First-principles data

Ba3IrO6 (C2/m) was studied in r2SCAN meta-GGA, where its Weiss constant θ equals -148 K.

Within r2SCAN meta-GGA, orthorhombic BiYCaSrO₆ (P222, no. 16) is found to have an average Sr Bader charge of 1.64 e, an average Ca Bader charge of 1.63 e, an average Y Bader charge of 2.22 e, an average Bi Bader charge of 2.62 e and an average O Bader charge of -1.35 e.

Y2MnRuSi2 (P-4m2) was studied in r2SCAN meta-GGA, where its magnetic moment at the Mn site equals 3.26 μB, its magnetic moment at the Ru site equals -0.03 μB and its magnetic moment at the Si site equals -0.06 μB.

Within r2SCAN meta-GGA, orthorhombic AgCuBa₂ (Pmc2₁, no. 26) is found to have a spectral width of the indefinite-permittivity range of 0.00 eV and an average imaginary part of the interband relative permittivity (800–2500 nm) of 32.

Within r2SCAN meta-GGA, tetragonal Rh₅MgCa₂Si₂ (P4/mbm, no. 127) is found to have a volume-normalised absorption cross-section of a small spherical particle in water over 400–700 nm of 23 μm²/μm³ and a volume-normalised absorption cross-section of a small spherical particle in water over 700–1350 nm of 6.2 μm²/μm³.

orthorhombic TiS₅ (Cmcm, no. 63) was studied in r²SCAN+rVV10, where its CIELAB lightness equals 70, its color coordinate a* equals -5, its b* coordinate in CIELAB colour space equals 1 and its CIE 1976 a,b chroma equals 5.

Within r²SCAN+U+rVV10, monoclinic V₃OF₁₁ (P2₁, no. 4) is found to have an average V Bader charge of 2.46 e, an average O Bader charge of -0.80 e and an average F Bader charge of -0.60 e.

cubic Cu₄ZrMg (F4̄3m, no. 216) was studied in r2SCAN meta-GGA, where its modulus of rigidity (G) equals 61.3 GPa, its elastic modulus equals 159 GPa, its ν equals 0.29, its density ρ equals 7.15 g/cc, its bulk modulus of elasticity equals 128 GPa and its universal elastic anisotropy index equals 0.23.

orthorhombic AgYbSe₂ (P2₁2₁2₁, no. 19) was studied in HSE06 hybrid DFT, where its maximum magnitude of the atomic-sphere moment μ(Yb) equals 0.94 μB.

Within r²SCAN+U+rVV10, UTiI6 (C2/m) is found to have an absolute value of the spin moment μ_S at the U site (SOC included) of 2.10 μB, an absolute value of the spin moment μ_S at the Ti site (SOC included) of 1.54 μB and a total spin moment (SOC included) of 3.92 μB per formula unit.

Within r2SCAN meta-GGA, ZrTaOs (Imma) is found to have a volume-normalised absorption cross-section of a small spherical particle in water over 400–700 nm of 11 μm²/μm³ and a volume-normalised absorption cross-section of a small spherical particle in water over 700–1350 nm of 3.6 μm²/μm³.

Within r²SCAN+rVV10 shifted to the HSE06 gap, Nb3SeI3Br3Cl (P3m1) is found to have a n_o(589 nm) of 3.14 and a refractive index along the c axis at 589 nm of 3.27.